DFT results

We ran r2SCAN on InN₃ScY (P3m1, no. 156) and found that its electron effective mass is 0.50 m0.
We ran MACE-MPA-0 (machine-learned potential) on a sheet of ReS₄W (uniaxial Δa/a0 = +2%, with a the shortest lattice vector) and found that its strain energy per atom is 3.398 meV per atom and its uniaxial stress (tension positive) is 1.789 N/m.
We ran PBEsol on AlLaO₄Pb (I4mm, no. 107) and found that its harmonic mean of the directional hole effective masses is 0.626 m0, its shear modulus (VRH average) is 62.09 GPa, its VRH Young's modulus is 164.6 GPa, its elastic constant C11 is 251.2 GPa and its elastic constant C12 is 104.0 GPa.
We ran r2SCAN on O₆SeV₂ (P4₂/mnm, no. 136) and found that its maximum site-projected spin moment is 1.130 μ_B.
When a sheet of bismuth telluride (Bi₂Te₃) is calculated with PBE, the E_vac − E_VBM is 5.4 eV.
We ran PBEsol on HfMoO5 (Pm) (-0.75% biaxial strain in the (001) plane) and found that its a is 3.882 Å, its b-axis length is 3.735 Å, its c is 6.475 Å, its density is 6.334 g/cm³, its average distance from each atom to its closest neighbor is 1.876 Å and its shortest O nearest-neighbour distance is 1.762 Å.
When a sheet of AsSbS3 is calculated with PBE (remark: doubtful), the E_vac − E_VBM is 5.9 eV.
We ran PBEsol on molybdenum (Mo) (starting from orthorhombic Fmmm) and found that its calculated energy band gap is 0.0 eV. Measurements on it find a band gap of 0 eV (a metal, no gap).
We ran PET-OMat-S (machine-learned potential) on HfTiB2 (Pmc21) and found that its formation enthalpy is -0.8 eV/atom.
When F₂HNa₃ (C2/m, no. 12) (-0.8% uniaxial strain parallel to [100]) is calculated with PBE, the strain energy per atom is 0.251 meV per atom and the uniaxial tensile stress (negative in compression) is -0.506 GPa.
When alpha-titanium nitride bromide (Pmmn, no. 59) (-4.5% uniaxial strain parallel to [001]) is calculated with PBE+D3(BJ), the min. optical phonon freq. at Γ (imag. as negative) is 79.36 cm⁻¹.
We ran PBE on a sheet of Br₄HgZn (+3.6% equibiaxial in-plane strain) and found that its E_vac − E_VBM is 7.1 eV.
When Cu₃PSb (P6̄m2, no. 187) (at 10 GPa) is calculated with PBEsol (remark: doubtful: the k-mesh, or the interpolation on it, may be too coarse), the N(E) within ~0.2 eV of EF is 0.605 states/eV per atom.
We ran PET-MAD-S 1.6+D3(BJ) (machine-learned potential) on HfZr2S3Se3 (P3m1) (-3% uniaxial strain along [11-20]) and found that its strain energy per atom is 8.481 meV per atom and its uniaxial tensile stress (negative in compression) is -3.808 GPa.
We ran r2SCAN on CdO₆Si₂Zn (R3, no. 146) (+3% biaxial strain parallel to (0001)) and found that its calculated energy band gap is 3.4 eV.
We ran PET-MAD-S 1.6 (machine-learned potential) on Sn2WSiO8 (R3m) (at 0.5 GPa) and found that its V/N is 26 Å3/atom.
When auricupride (AuCu₃) is calculated with MS2, the N(E) within ~0.2 eV of EF is 0.249 states/eV per atom and the Fermi-surface average of vF is 8.645 10⁵ m/s.
When a sheet of GaInTe₂ is calculated with HSE06@PBE, the calculated energy band gap is 2.0 eV.
We ran MS2 on yttrium niobate (YNbO₄) (I4₁md, no. 109) (remark: doubtful) and found that its electron effective mass is 2.62 m0.
When AsGaInP (Cm, no. 8) (-1.5% biaxial strain parallel to (001)) is calculated with PBE+D4, the calculated smallest direct gap is 0.191 eV.
When AlGaIn₂P₄ (P1, no. 1) (P1-ordered, unlike-pair fraction 58%) is calculated with PBEsol, the E − E(Cm order, 46% unlike pairs) is -10.65 meV per atom.
We ran r2SCAN on ilmenite-type ZnSnO3 (R-3) and found that its elastic constant C33 is 228.7 GPa and its elastic constant C44 is 29.67 GPa.
When alpha-quartz germanium dioxide is calculated with HSE06@PBE, the calculated smallest direct gap is 5.109 eV. Experimentally, GeO2 (P3221) has a band gap of 6.6 eV (hexagonal, quartz type).
We ran PBE on FeNi3B3 (Cc) (-1.6% biaxial strain in the (001) plane) and found that its N(E) within ~0.4 eV of EF is 0.567 states/eV per atom, its spin polarization ratio near the Fermi energy is -18.59 %, its maximum site-projected spin moment is 1.173 μ_B, its strain energy per atom is 6.301 meV per atom and its mean in-plane stress σ∥ (positive = tensile) is -7.463 GPa.
We ran PBE on Hf₅Si₃ (P6₃/mcm, no. 193) and found that its calculated energy band gap is 0.0 eV.
When C₆GeSi₅ (P3m1, no. 156) (at 6 GPa) is calculated with GFN1-xTB (tight binding), the V/N is 11 Å3/atom.
When CrMoO₆ (P4mm, no. 99) is calculated with SevenNet-l3i5 (machine-learned potential) (remark: without LO-TO splitting), the ω_max(Γ) is 1080 cm⁻¹.
We ran PBEsol on NbO₈Ti₂W (Pm, no. 6) (+1.2% biaxial strain parallel to (100)) and found that its N(E) within ~0.4 eV of EF is 0.454 states/eV per atom, its strain energy per atom is 2.506 meV per atom and its mean in-plane stress σ∥ (positive = tensile) is 3.302 GPa.
We ran PET-MAD-S 1.6 (machine-learned potential) on Ga₄NSb₃ (P4̄3m, no. 215) and found that its V/N is 24 Å3/atom.
When Al₄As₅Ga₄N₃ (Pm, no. 6) is calculated with MACE-MPA-0 (machine-learned potential), the formation enthalpy is -0.4 eV/atom.
We ran r2SCAN on bcc tantalum and found that its N(E) within ~0.2 eV of EF is 1.266 states/eV per atom, its Fermi-surface average of vF is 6.126 10⁵ m/s, its shear modulus (VRH average) is 66.60 GPa, its VRH Young's modulus is 179.9 GPa, its elastic constant C11 is 272.0 GPa and its elastic constant C12 is 165.1 GPa. As measured, it has a shear modulus of 69.2 GPa (bcc), a Young's modulus of 186 GPa (body-centered cubic, 298 K), a C11 of 263.9 GPa (bcc, single crystal) and a C12 of 161 GPa (bcc, single crystal, 298 K).
We ran PBEsol on In3GaAl4O12 (R3) (at 10 GPa) and found that its calculated energy band gap is 2.9 eV.